Simulation summary

Crystal	Space group	System	Method	Remark	Result
amorphous oxide of In and Ga in the atomic ratio 1:2	-	O atom (bonded to 2 In and 1 Ga; 2.90 Å from the defect) at interstitial H (charge +1; as a hydroxyl; nearest metals Ga at 2.2 Å, Ga at 2.4 Å, Ga at 2.5 Å, In at 2.9 Å and Ga at 3.3 Å)	r2SCAN meta-GGA	not checked against measurements; a learned potential made the glass; without the cell's charged background, about 0.2 eV higher per unit of positive charge; with the core hole its sign may differ	initial-state O 1s binding-energy shift (relative to its element's mean in the defect-free film) 0.20 eV; initial-state O 1s binding-energy shift (relative to the same atom without the defect) 0.34 eV
monoclinic hafnium oxide	P2_1/c	S(O)-S(O) pair, charge -1, spin 1/2, on the O site with 3 Hf at a mean 2.08 Å and the O site with 3 Hf at a mean 2.08 Å, about C1 symmetry, nucleus: S with 4 Hf at 2.43 to 2.89 Å and 4 O at 2.65 to 2.74 Å, part of the defect, 2.45 Å from the atom with the most spin	r2SCAN on HSE06 geometries	-	net spin on the atom (in its Voronoi cell) 0.008 electrons
disilicon dinitride oxide	Cmc2_1	P(Si)-P(Si) pair, charge -1, spin 1/2, about C1 symmetry, nucleus: Si with 1 O at 1.63 Å and 3 N at 1.71 to 1.74 Å, 2.98 Å from the atom with the most spin	DD-PBE0 on HSE06 geometries	this charge is never the stable one; the isotropic part lacks core polarization	isotropic ²⁹Si hyperfine coupling a -54.4 MHz; axial ²⁹Si hyperfine coupling b (A∥ = a + 2b) -2.65 MHz
intermediate in the aqueous oxidation of InCl2(H2O)-SbH2 (a cluster model of InSb) by Br2 at the In-Sb bond	-	3 further explicit waters, etchant at 1 mol/L, multistep oxidation; at this point: with the bond whole and no new group other than water on the metal after the oxidant has split	B3LYP-D4/C-PCM	-	In-Sb distance (bond to the leaving group) 3.124 Å
amorphous oxide of In and Ga in the atomic ratio 2:1	-	O atom (bonded to 2 In and 1 Ga; 1.99 Å from the defect) at interstitial H (charge -1; as a hydroxyl; nearest metals Ga at 2.6 Å, In at 2.7 Å, In at 2.7 Å, In at 2.8 Å and Ga at 3.0 Å)	r2SCAN meta-GGA	not checked against measurements; a learned potential made the glass; it may ionize in a larger cell; metals trap two of the electrons, and in HSE06 such forms are almost never as stable as charge +1; without the cell's charged background, about 0.2 eV higher per unit of positive charge; with the core hole its sign may differ	initial-state O 1s binding-energy shift (relative to its element's mean in the defect-free film) -0.09 eV; initial-state O 1s binding-energy shift (relative to the same atom without the defect) 0.19 eV
α-cristobalite SiO2(101) slab bearing 4.9 single silanols (≡Si-OH) per square nanometer of surface	-	band of the symmetric C-H stretch of CH3 bonded to In (2 modes per cell) at the reacting site after the step Hf-O-H* + InMe3 → Hf-O-InMe2* + CH4 (earlier: HfCl4 binds at O-H and loses Cl as HCl, then H2O replaces the grafted group's Cl with OH, releasing HCl (three times)), cell area 1.6 nm²	rev-vdW-DF2	such values missed their lab check in r2SCAN+rVV10; the product may have lower forms	harmonic wavenumber (intensity-weighted mean) 2956 cm-1
elementary step CH3CH(CH3)OH* → CH3CH(CH2)OH* + H* on CH2CHCHCH2-covered Ru(0001) with 2.0 preadsorbed CH2CHCHCH2 per nm²	-	surface cell area 1.02 nm²	rev-vdW-DF2	-	C-H distance in the transition state (breaking bond) 1.49 Å; magnitude of the transition state's imaginary frequency (rigid slab) 953 cm-1; net Bader charge on the adsorbate in the transition state -0.19 e; zero-point correction to the forward barrier -0.16 eV
OsAl	Pm-3m	Ga migration by the vacancy mechanism, on Al's site, paired with a vacancy of Al, rich limits set by the pure elements or spontaneous vacancies, ignoring other compounds	optB86b-vdW on r2SCAN geometries	the same calculation in r2SCAN missed its lab check; an upper bound; diffusion in real samples may be far faster	activation energy of diffusion with equilibrium vacancies (Os-rich) 5.65 eV; activation energy of diffusion with equilibrium vacancies (Al-rich) 6.39 eV
α-In2Se3-type monolayer of Al2SeTe2 (Se-Al-Te-Al-Te from the bottom)	-	reaction coordinate s = path length over all atoms, coherent switching at fixed lattice starting with the fourfold metal below and sixfold above, polar form: fourfold metal below	r2SCAN+rVV10	not checked against measurements	energy relative to the start at s = 4.93 Å 81.9 meV per 5-atom cell
dissociation of adsorbed SiBr2I2 into SiBr2I* and I* on Si-terminated Mo5Si3(110)	-	-	RPBE//rev-vdW-DF2	not checked against measurements	reaction energy (each species adsorbed separately) -0.27 eV
RuCp2 adsorbed on bare tetragonal SrTiO3(001), SrO-ended	-	coverage 0.83 per nm², intact	rev-vdW-DF2//r2SCAN+rVV10	not checked against measurements; the real surface's reconstruction is left out	adsorption energy (negative if bound) -0.86 eV
reaction Cu(dmap)2* → Cu(CH3N(CH3)CH2CH(CH2)O)(dmap)* + H* on Al-terminated θ-CuAl2(001) precovered with 1.6 dmap per nm²	-	1.83 nm² cell, dmap: 1-dimethylamino-2-propoxide	harmonic transition-state theory on rev-vdW-DF2	this method missed its lab check on clean surfaces' barriers; the layer rearranges into a higher form than its reference, and a lower one may exist; the surface itself rearranges; may be too fast, as any rise to the separated fragments isn't counted	log10 of the forward rate constant in s⁻¹ (200 °C) -6.0; log10 of the forward rate constant in s⁻¹ (300 °C) -2.7; log10 of the forward rate constant in s⁻¹ (400 °C) -0.4
the transition state of the gas-phase ligand exchange SiH(CH3)3 + SiH3N(CH3)2 → SiH(CH3)2(N(CH3)2) + SiH3CH3	-	singlet path	ωB97X-D3(BJ)	-	magnitude of the imaginary frequency 266 cm-1; total Hirshfeld charge on the first reactant's atoms -0.15 e
reaction ScCp3* → Sc(cyclo[CCHCHCHCH])Cp2* + H* on Al/Sc-terminated Al3Sc(111) precovered with 6.9 CH3 per nm²	-	surface cell area 2.03 nm²	rev-vdW-DF2	the surface itself rearranges; the layer rearranges into a higher form than its reference, and a lower one may exist	C-H distance in the transition state (breaking bond) 1.57 Å; magnitude of the transition state's imaginary frequency (rigid slab) 1060 cm-1; net Bader charge on the adsorbate in the transition state -0.84 e; zero-point correction to the forward barrier -0.17 eV
H3PO4-promoted hydrolysis of the Si-O linkage of SiF3-OH in water	-	plus 3 explicit H2O, etchant conc. 1 M, proceeding associatively on a path other than the lowest found	r2SCAN-D4/SMD//B3LYP-D4	this method missed its lab check; a structure keeps a stray imaginary mode	Gibbs energy barrier at 25 °C (largest rise from the reactants or any minimum reached first) 36.9 kJ/mol
bare anatase TiO2(101)	-	ordered monolayer of the carboxylic acid C13H23F3O2 (R-COOH → RCOO* + H*, R = 12,12,12-trifluorododecyl, H* on a surface anion), 2.58 molecules per nm², 1 per cell	rev-vdW-DF2	-	number of gauche bonds in the tails 0 per cell; mean number of bonds to the surface 2 per molecule; mean bond length from the molecule's O to the surface's Ti 2.08 Å